[DFT-PBEsol] Li2HgGeS2Se2 in Fmm2: shear modulus (Hill average) = 15.27 GPa, Young's modulus (Hill average) = 40.54 GPa, Poisson's ratio (Hill average) = 0.327, longitudinal speed of sound in a polycrystal = 3.553 km/s, transverse speed of sound in a polycrystal = 1.801 km/s